DFT results

- In on Hf's site near the interface of amorphous HfO2 on amorphous In3GaZn2O8, 0.7 Å into the amorphous HfO2 from interface 2, at a site bonded to 8 O: HSE06 (remark: one site in one model) spin-only total magnetic moment of the supercell, charge state +1 0.00 μ_B, shortest bond length of the In atom, to O, charge state +1 2.081 Å, intrinsic atomic orbital charge, In atom, q = +1 1.17 e
- interstitial O near the interface of monoclinic HfO2(001) on amorphous SiO2, 2.2 Å into the monoclinic HfO2 from interface 1, bonded to 2 Hf + 1 O at charge +2, bonded to 2 Hf + 1 Si at charge -2: HSE06 (remark: one site in one model; its depth differs with its charge) spin-only total magnetic moment of the supercell, charge state +2 2 μ_B, length of the shortest bond formed by the O atom, with O, in the +2 charge state 1.190 Å, intrinsic atomic orbital charge, O atom, q = +2 -0.02 e, largest atomic Hirshfeld spin population, on O, charge state +2 1.00 μ_B
- NH-decorated O vacancy near the interface of orthorhombic Hf0.5Zr0.5O2(100) on an amorphous SiO2 layer, in o-Hf0.5Zr0.5O2, 0.3 Å away from interface 1: HSE06 (remark: one site in one model) spin-only total magnetic moment of the supercell, charge state 0 0.00 μ_B
- near-interface V_C at the polar faces of 4H-SiC under nitrided SiO2, 1.3 Å into the 4H-SiC from interface 1, the Si face, (0001), of 4H-SiC against nitrided SiO2, at a site bonded to 4 Si: HSE06 (remark: one site in one model; the defect moves or rebonds away from this site) spin-only total magnetic moment of the supercell, charge state +2 0.00 μ_B, closest Si–Si distance across the vacancy at charge +2 3.07 Å
- one NO molecule on free-standing monolayer 1H-MoS2, vacancy of one Mo plus all six S neighbours, at the physisorption minimum: HSE06-D3(BJ) on r2SCAN+rVV10 geometries (remark: the molecule can also react with the sheet) total spin moment M_s 7 μ_B, largest antiparallel local magnetic moment (magnitude, within the PAW sphere) 0.22 μ_B, largest per-atom magnetic moment, absolute size within its PAW sphere 1.11 μ_B, calculated Γ-point energy gap E_g in a supercell with 74 sheet atoms 0.68 eV
- O-vacancy center plus extra H in the near-interface region of the SiO2/Si(001) structure, within non-crystalline SiO2, 1.1 Å from interface no. 1: HSE06 (remark: one site in one model) spin-only total magnetic moment of the supercell, charge state +1 0.00 μ_B, shortest bond length of the H atom, to Si, charge state +1 1.465 Å, intrinsic atomic orbital charge, H atom, q = +1 -0.19 e
- vacancy on the Ga site near the interface of Al2SiO5 and GaN (0001), 1.5 Å inside GaN from its N-polar (000-1) interface with Al2SiO5 (interface 2), bonded to 4 N: HSE06 (remark: one site in one model) spin-only total magnetic moment of the supercell, charge state -2 1 μ_B, closest N–N distance across the vacancy at charge -2 3.34 Å, largest atomic Hirshfeld spin population, on N, charge state -2 0.77 μ_B
- an O vacancy near the interface of HfO2/SiO2 on Si(110), 0.8 Å into the amorphous SiO2 from interface 1, the upper (110) face of Si against SiO2, at a site bonded to 2 Si: HSE06 (remark: one site in one model) spin-only total magnetic moment of the supercell, charge state +1 1 μ_B, closest Si–Si distance across the vacancy at charge +1 4.27 Å, largest atomic Hirshfeld spin population, on Si, charge state +1 0.58 μ_B
- interstitial O in the near-interface region of the SiO2/GaN(1-100) system, site in a-SiO2 at 0.5 Å from interface no. 1, coordinated by 2 Si in the 0 state and by 2 Si in the -2 state: HSE06 (remark: one site in one model; the defect moves or rebonds away from this site) spin-only total magnetic moment of the supercell, charge state -1 1 μ_B, shortest bond length of the O atom, to Si, charge state -1 1.620 Å, intrinsic atomic orbital charge, O atom, q = -1 -0.90 e, largest atomic Hirshfeld spin population, on N, charge state -1 0.53 μ_B
- an extra Sn atom in silicon-rich hydrogenated amorphous silicon nitride (SiN:H) with 13% H, charge +2, mean over cells' lowest sites: r2SCAN (remark: the glass is a bond-switching model) total magnetization 0.0 μ_B
- near-interfacial V_O defect containing 2 added H atoms, a-SiO2 on a-InGaZnO4, within non-crystalline InGaZnO4, 2.2 Å from interface no. 2: HSE06 (remark: one site in one model; the passivant doesn't stay bonded at the defect) spin-only total magnetic moment of the supercell, charge state +3 1 μ_B, largest atomic Hirshfeld spin population, on Ga, charge state +3 0.36 μ_B
- O vacancy close to the o-Hf0.5Zr0.5O2(100)/a-Al2O3 heterointerface, d = 1.0 Å from interface 2 into a-Al2O3, first shell 2 Al / 1 Zr: HSE06 (remark: one site in one model) spin-only total magnetic moment of the supercell, charge state 0 0.00 μ_B, closest Al–Al distance across the vacancy at charge 0 2.98 Å
- Lu_W defect in a free-standing 2H-WSe2 monolayer: HSE06 (remark: such sites, shapes and spins missed their lab check) net magnetic moment from spin at q = -2 1 μ_B, nearest-neighbor Lu–Se distance in charge state -2 2.66 Å, Bader charge of the Lu atom in charge state -2 1.68 e
- interstitial H near the interface of ZrO2/SiO2 on Si(001), 1.6 Å into the amorphous ZrO2 from interface 3, the second interface of SiO2 with ZrO2, bonded to 1 O at charge +1, bonded to 2 Zr at charge -1: HSE06 (remark: one site in one model) spin-only total magnetic moment of the supercell, charge state +1 0.00 μ_B, shortest bond length of the H atom, to O, charge state +1 0.967 Å, intrinsic atomic orbital charge, H atom, q = +1 0.40 e
- interstitial H close to the interface of Al2O3 on the As-terminated (001) surface of GaAs, 2.4 Å into the GaAs from interface 2, the lower As-terminated (001) face of GaAs against Al2O3, bonded to 1 As at charge +1, bonded to 1 Ga at charge -1: HSE06 (remark: one site in one model; its depth differs with its charge) spin-only total magnetic moment of the supercell, charge state -1 0.00 μ_B, shortest bond length of the H atom, to Ga, charge state -1 1.620 Å, intrinsic atomic orbital charge, H atom, q = -1 -0.16 e
- regular Si-Si bond with 2 added F atoms near the Si4O5N2/Si(001) interface, within non-crystalline Si4O5N2, 0.1 Å from interface no. 2: HSE06 (remark: one site in one model) spin-only total magnetic moment of the supercell, charge state +2 0.00 μ_B